{"compound": "bare TiN(100)", "system": "reaction ZnEt2 → ZnEt* + Et* (dissociative adsorption), 1.16 nm² cell", "method": "rev-vdW-DF2//r2SCAN+rVV10", "remark": "r2SCAN+rVV10 missed its lab check on barriers", "barrier height referenced to the adsorbed state [eV]": 0.74, "apparent barrier referenced to separated reactants [eV]": -0.18, "backward reaction barrier [eV]": 0.16, "overall activation energy, largest rise from any state to a later one [eV]": 0.74}
{"compound": "otherwise H-terminated Si(110)", "system": "reaction SiHCl3(g) → SiHCl2* + Cl* (dissociative adsorption) at two bonded surface atoms (bare Si and bare Si), periodic surface cell, 1.25 nm²", "method": "RPBE//r2SCAN+rVV10", "remark": "r2SCAN+rVV10 missed its lab check on barriers", "barrier height referenced to the adsorbed state [eV]": 0.34, "apparent barrier referenced to separated reactants [eV]": 0.56, "backward reaction barrier [eV]": 1.85, "overall activation energy, largest rise from any state to a later one [eV]": 0.56}
{"compound": "bare Cu(111)", "system": "reaction Cu(hfac)2 → Cu(hfac)* + hfac* (Cu(hfac)2 = bis(hexafluoroacetylacetonato)copper), 1.48 nm² cell", "method": "r2SCAN+rVV10", "remark": "this method missed its lab check on barriers; a lower, reacted state exists; the adsorbed molecule has a nearly broken bond", "surface reaction barrier starting from the adsorbed state [eV]": 0.06}
{"compound": "hydroxylated monoclinic ZrO2(-111), with 4.5 bridging OH per nm²", "system": "reaction O-HfCl3* + H2O → O-HfCl2(OH)* + HCl (co-reactant's ligand exchange; following O-H* + HfCl4 → O-HfCl3* + HCl; the grafted Hf is bonded to two O and one OH of the surface), 1.33 nm² cell", "method": "r2SCAN+rVV10", "remark": "this method missed its lab check on barriers; a higher saddle may lie on the way; a lower path may exist; the barrier may be largely the molecule's release from another site; the products lie above the transition state; the saddle covers only part of the step", "barrier height referenced to the adsorbed state [eV]": 1.17, "apparent barrier referenced to separated reactants [eV]": -0.24, "overall energy barrier including desorption (largest rise from any state to a later one) [eV]": 1.88}
{"compound": "amorphous SiO2 film surface with an areal OH density of 4.1/nm²", "system": "reaction O-H* + Ru(tmm)(CO)3 → O-Ru(CO)3(tmm·H)* (Ru(tmm)(CO)3 = tricarbonyl(trimethylenemethane)ruthenium), simulation cell cross-section 1.45 nm²", "method": "HSE06-D3(BJ)//r2SCAN+rVV10", "remark": "r2SCAN+rVV10 missed its lab check on barriers; one patch of a glass that a learned potential made; the reference surface relaxed to a lower form; the slab has a lower form", "surface reaction barrier starting from the adsorbed state [eV]": 1.05, "transition-state energy referenced to the reactants at infinite separation [eV]": 0.12}
{"compound": "bare c(4×4)β-reconstructed GaAs(001) surface", "system": "reaction H2O(g) → OH* + H* (dissociative adsorption) at the two atoms of one dimer (bare As and bare As), central dimer of the block, 1.28 nm² surface cell", "method": "RPBE//r2SCAN+rVV10", "remark": "r2SCAN+rVV10 missed its lab check on barriers", "barrier height referenced to the adsorbed state [eV]": 2.14, "apparent barrier referenced to separated reactants [eV]": 2.16, "backward reaction barrier [eV]": 0.53}
{"compound": "Si0.5Ge0.5(100)-(2×1) slab with one H adsorbed on each atom of the surface dimers", "system": "reaction Si-H* + PCl3 → Si-Cl* + PHCl2, simulation cell cross-section 1.22 nm²", "method": "HSE06-D3(BJ)//r2SCAN+rVV10", "remark": "r2SCAN+rVV10 missed its lab check on barriers; one random arrangement of the alloy; the saddle covers only part of the step", "surface reaction barrier starting from the adsorbed state [eV]": 1.38, "transition-state energy referenced to the reactants at infinite separation [eV]": 0.89}
{"compound": "otherwise unpassivated AlN(10-10) surface", "system": "reaction NH2* → NH* + H* (decomposition of an adsorbed fragment; the group's H moves to a surface N atom that is three or more bonds from its site, and its N atom bonds to a surface Al atom that is two bonds from its site) at two bonded surface atoms (Al-NH2 and N-H), periodic surface cell, 1.23 nm²", "method": "r2SCAN+rVV10", "remark": "this method missed its lab check on barriers", "barrier height with respect to an intermediate [eV]": 1.55, "backward reaction barrier [eV]": 0.84}
{"compound": "β-Si3N4(0001) with 6.0 × 10¹⁴ NH2/cm² and 6.0 × 10¹⁴ NH/cm²", "system": "etch step (*N)2(*NH)Ti(NH2) + HF(g) + H2O(g) → (*N)2(*NH)TiF + H2O(g) + NH3(g) (HF replacing NH2, with H2O as the proton's relay; Ti in place of the reacting Si atom), supercell cross-section 1.50 nm²", "method": "HSE06-D3(BJ)//r2SCAN+rVV10", "remark": "r2SCAN+rVV10 missed its lab check on barriers", "E_act (adsorbed reactants → TS) [eV]": 0.10, "ΔE‡ measured from the separated reactants [eV]": -1.17, "activation barrier in the backward direction from an intermediate [eV]": 0.79, "overall energy barrier (largest increase from any state to a subsequent one, including desorption) [eV]": 0.75}
{"compound": "bare Ru(0001)", "system": "reaction aniline → C6H6N* + H* (by C-H scission), 1.01 nm² cell", "method": "RPBE//r2SCAN+rVV10", "remark": "r2SCAN+rVV10 missed its lab check on barriers", "surface reaction barrier starting from the adsorbed state [eV]": 0.95, "transition-state energy referenced to the reactants at infinite separation [eV]": 0.07}
{"compound": "Cu2O(100) surface bearing 5.6 bridging OH groups per nm², representing the native oxide of copper", "system": "reaction Hacac → acac* + H* (by O-H scission; Hacac = acetylacetone (enol)), simulation cell cross-section 1.43 nm²", "method": "optB88-vdW//r2SCAN+rVV10", "remark": "r2SCAN+rVV10 missed its lab check on barriers", "surface reaction barrier starting from the adsorbed state [eV]": 0.81, "transition-state energy referenced to the reactants at infinite separation [eV]": -0.11}
{"compound": "AlOF in the amorphous phase", "system": "ligand transfer F* + AlCl(CH3)2 → CH3* + AlFCl(CH3), which hands CH3 to a top Al atom (originally bonded to 4 F and 2 O), 1.39 nm^2 surface supercell", "method": "RPBE//r2SCAN+rVV10", "remark": "r2SCAN+rVV10 missed its lab check on barriers; a higher saddle may lie on the way; a lower path may exist; one site of one small amorphous model; other bonds change too; the barrier may be largely the molecule's release from another site; the starting site has a lower form", "E(TS) − E(adsorbed state) [eV]": 3.06}